PET-MAD-S 1.6 (machine-learned potential) gives In5N2As2Sb (space group Cm) an average volume per atom of 23.3 Å^3/atom.

HSE06 gives Mg3Au2Ge4 (space group C2/m) an average volume per atom of 19.3 Å^3/atom.